clean C54-TiSi2(001), surface Si atom (bonded to 2 Si and 4 Ti, and to In of the adsorbate; level with the adsorbate-free surface's top heavy atom; one of 2 alike) beside reacted InMe3 (split into C2H6In (on Si and Ti) and CH3 (on Si)), adsorbed at an areal density of 0.64/nm² / r2SCAN+rVV10 (remark: the thin slab distorts; the surface is metastable, as it has a lower form; other products may be lower) / length of the shortest silicon–silicon bond: 2.53 Å / longest Si–Si bond: 2.54 Å / distance from Si to its nearest bonded Ti neighbour: 2.54 Å / largest bond length d(Si–Ti): 2.95 Å / Si–In bond length to the adsorbate: 2.63 Å
clean Si(100)-p(2×2) with buckled dimers, surface Si atom (bonded to 3 Si, and to S of the adsorbate; 0.3 Å below the adsorbate-free surface's top heavy atom) beside reacted SF4 (split into FS (on Si) and 3 × F (on Si)), adsorbed at an areal density of 0.85/nm² / r2SCAN+rVV10 (remark: other products may be lower) / length of the shortest silicon–silicon bond: 2.35 Å / longest Si–Si bond: 2.42 Å / Si–S bond length to the adsorbate: 2.13 Å